First-principles data

Compound	Symmetry	Method	Result
SrAu3Sc4O12	Im-3	r²SCAN	imaginary dielectric function ε2 (interband only) at 0.5 eV 2.7; imaginary dielectric function ε2 (interband only) at 0.75 eV 2.0; imaginary dielectric function ε2 (interband only) at 1 eV 0.80; imaginary dielectric function ε2 (interband only) at 1.25 eV 0.53; imaginary dielectric function ε2 (interband only) at 1.5 eV 2.2; imaginary dielectric function ε2 (interband only) at 2 eV 0.52
ScAg₈In₂	C2/m	r²SCAN	imaginary dielectric function ε2 (interband only) at 0.5 eV 93; imaginary dielectric function ε2 (interband only) at 0.75 eV 70; imaginary dielectric function ε2 (interband only) at 1 eV 52; imaginary dielectric function ε2 (interband only) at 1.25 eV 38; imaginary dielectric function ε2 (interband only) at 1.5 eV 32; imaginary dielectric function ε2 (interband only) at 2 eV 22
Ti₄N	Pm3̄m	r²SCAN	imaginary dielectric function ε2 (interband only) at 0.5 eV 80; imaginary dielectric function ε2 (interband only) at 0.75 eV 41; imaginary dielectric function ε2 (interband only) at 1 eV 32; imaginary dielectric function ε2 (interband only) at 1.25 eV 29; imaginary dielectric function ε2 (interband only) at 1.5 eV 21; imaginary dielectric function ε2 (interband only) at 2 eV 19
Ca2Mg6In3	P-62m	r²SCAN	imaginary dielectric function ε2 (interband only) at 3 eV 9.7; imaginary dielectric function ε2 (interband only) at 5 eV 2.5
BaAu₂Ga₆	P4/mmm	r²SCAN	imaginary dielectric function ε2 (interband only) at 3 eV 14; imaginary dielectric function ε2 (interband only) at 5 eV 3.7
Sc₂CoAl₄Si₂	I4/mmm	r²SCAN	imaginary dielectric function ε2 (interband only) at 0.5 eV 24; imaginary dielectric function ε2 (interband only) at 0.75 eV 26; imaginary dielectric function ε2 (interband only) at 1 eV 22; imaginary dielectric function ε2 (interband only) at 1.25 eV 24; imaginary dielectric function ε2 (interband only) at 1.5 eV 21; imaginary dielectric function ε2 (interband only) at 2 eV 17
K2LiTlSb2	Ibam	r²SCAN+rVV10	imaginary dielectric function ε2 (interband only) at 0.5 eV 0.26; imaginary dielectric function ε2 (interband only) at 0.75 eV 0.51; imaginary dielectric function ε2 (interband only) at 1 eV 2.8; imaginary dielectric function ε2 (interband only) at 1.25 eV 9.1; imaginary dielectric function ε2 (interband only) at 1.5 eV 14; imaginary dielectric function ε2 (interband only) at 2 eV 10
Hf3NiPd2Al3	P-62m	r²SCAN	imaginary dielectric function ε2 (interband only) at 0.5 eV 9.7; imaginary dielectric function ε2 (interband only) at 0.75 eV 32; imaginary dielectric function ε2 (interband only) at 1 eV 38; imaginary dielectric function ε2 (interband only) at 1.25 eV 35; imaginary dielectric function ε2 (interband only) at 1.5 eV 30; imaginary dielectric function ε2 (interband only) at 2 eV 26
Sr2AgZn3Sn4	P-4m2	r²SCAN	imaginary dielectric function ε2 (interband only) at 0.5 eV 59; imaginary dielectric function ε2 (interband only) at 0.75 eV 26; imaginary dielectric function ε2 (interband only) at 1 eV 17; imaginary dielectric function ε2 (interband only) at 1.25 eV 14; imaginary dielectric function ε2 (interband only) at 1.5 eV 17; imaginary dielectric function ε2 (interband only) at 2 eV 20
Mg₆NbGa₁₂	R3̄	r²SCAN	imaginary dielectric function ε2 (interband only) at 3 eV 16; imaginary dielectric function ε2 (interband only) at 5 eV 3.6
Hf₃TiAs₂P₂	P3m1	r²SCAN	imaginary dielectric function ε2 (interband only) at 0.5 eV 50; imaginary dielectric function ε2 (interband only) at 0.75 eV 42; imaginary dielectric function ε2 (interband only) at 1 eV 36; imaginary dielectric function ε2 (interband only) at 1.25 eV 29; imaginary dielectric function ε2 (interband only) at 1.5 eV 21; imaginary dielectric function ε2 (interband only) at 2 eV 18
ScNbRh₆	P6̄m2	r²SCAN	imaginary dielectric function ε2 (interband only) at 0.5 eV 66; imaginary dielectric function ε2 (interband only) at 0.75 eV 56; imaginary dielectric function ε2 (interband only) at 1 eV 39; imaginary dielectric function ε2 (interband only) at 1.25 eV 37; imaginary dielectric function ε2 (interband only) at 1.5 eV 33; imaginary dielectric function ε2 (interband only) at 2 eV 34
Ta₅Nb₂	I4/mmm	r²SCAN	imaginary dielectric function ε2 (interband only) at 3 eV 17; imaginary dielectric function ε2 (interband only) at 5 eV 17
SrRuSi3	I4mm	r²SCAN	imaginary dielectric function ε2 (interband only) at 0.5 eV 111; imaginary dielectric function ε2 (interband only) at 0.75 eV 65; imaginary dielectric function ε2 (interband only) at 1 eV 31; imaginary dielectric function ε2 (interband only) at 1.25 eV 28; imaginary dielectric function ε2 (interband only) at 1.5 eV 33; imaginary dielectric function ε2 (interband only) at 2 eV 15
MoPd₉Cu₂	P4/mmm	r²SCAN	imaginary dielectric function ε2 (interband only) at 0.5 eV 122; imaginary dielectric function ε2 (interband only) at 0.75 eV 84; imaginary dielectric function ε2 (interband only) at 1 eV 67; imaginary dielectric function ε2 (interband only) at 1.25 eV 52; imaginary dielectric function ε2 (interband only) at 1.5 eV 39; imaginary dielectric function ε2 (interband only) at 2 eV 26
Ni₂Pd₃Cu	P4/mmm	r²SCAN	imaginary dielectric function ε2 (interband only) at 3 eV 11; imaginary dielectric function ε2 (interband only) at 5 eV 5.0
Hf₂PdSb	P2₁/m	r²SCAN	imaginary dielectric function ε2 (interband only) at 3 eV 13; imaginary dielectric function ε2 (interband only) at 5 eV 11
CaScB12	P4/mmm	r²SCAN	imaginary dielectric function ε2 (interband only) at 3 eV 6.6; imaginary dielectric function ε2 (interband only) at 5 eV 8.1
GeSe₂F₅	C2/m	r²SCAN+rVV10	imaginary dielectric function ε2 (interband only) at 3 eV 1.2; imaginary dielectric function ε2 (interband only) at 5 eV 3.8
Mg₈Pt₆Sb	R3̄	r²SCAN	imaginary dielectric function ε2 (interband only) at 0.5 eV 102; imaginary dielectric function ε2 (interband only) at 0.75 eV 61; imaginary dielectric function ε2 (interband only) at 1 eV 37; imaginary dielectric function ε2 (interband only) at 1.25 eV 22; imaginary dielectric function ε2 (interband only) at 1.5 eV 17; imaginary dielectric function ε2 (interband only) at 2 eV 14
kappa-phase Zr₉Mo₄O₃	-	r²SCAN	imaginary dielectric function ε2 (interband only) at 3 eV 18; imaginary dielectric function ε2 (interband only) at 5 eV 10
Ba₂Sr₃Ga₅Sn	P6̄m2	r²SCAN	imaginary dielectric function ε2 (interband only) at 3 eV 13; imaginary dielectric function ε2 (interband only) at 5 eV 5.3
Sr₂PdAu₃Al₄	P4̄m2	r²SCAN	imaginary dielectric function ε2 (interband only) at 0.5 eV 71; imaginary dielectric function ε2 (interband only) at 0.75 eV 63; imaginary dielectric function ε2 (interband only) at 1 eV 46; imaginary dielectric function ε2 (interband only) at 1.25 eV 25; imaginary dielectric function ε2 (interband only) at 1.5 eV 18; imaginary dielectric function ε2 (interband only) at 2 eV 15
Sr₂PtCu₃Ge₄	P4̄m2	r²SCAN	imaginary dielectric function ε2 (interband only) at 3 eV 7.3; imaginary dielectric function ε2 (interband only) at 5 eV 6.9